tetragonal Li2BeSnSe4 (I-4) was studied in SG4, where its calculated direct band gap equals 1.864 eV.
Within DFT-PBEsol, monoclinic Cd4Zn2S3Te3 (Cm) (-0.5% biaxial strain in the (001) plane) (remark: doubtful: the gap is so narrow that the bands may be crossed or inverted) is found to have a calculated direct band gap of 0.085 eV.
As measured, WO3 (P21/c) has a smallest direct gap of 3.5 eV (direct optical gap, photoelectrochemical). hexagonal WO3 (P6/mmm) was studied in evGW0@PBEsol, where its calculated direct band gap equals 2.357 eV.
hexagonal LiNbO2 (P63/mmc) (+3% uniaxial strain along [1-100]) was studied in DFT-PBEsol, where its calculated direct band gap equals 1.364 eV.
Within CAM-B3LYP, monoclinic TeAsI (P21/m) (+2.4% biaxial strain in the (100) plane) is found to have a calculated direct band gap of 3.444 eV.
trigonal Ti3Si5C8 (P3m1) was studied in DFT-HSE06, where its calculated direct band gap equals 1.899 eV.
orthorhombic C5H3I2N (Fmm2) (at 2 GPa) was studied in DFT (LDA), where its calculated direct band gap equals 3.001 eV.
Within SCAN, spinel Ge2SiN4 (-2.25% biaxial strain in the (001) plane, other dimensions held) is found to have a calculated direct band gap of 2.193 eV.